{"compound": "Ti₃InAl₂", "space_group": "#123", "method": "PBEsol", "cell volume per atom [Å³/atom]": 16.6}
{"compound": "RuNi₂Cu", "space_group": "#123", "method": "r²SCAN", "cell volume per atom [Å³/atom]": 11.5}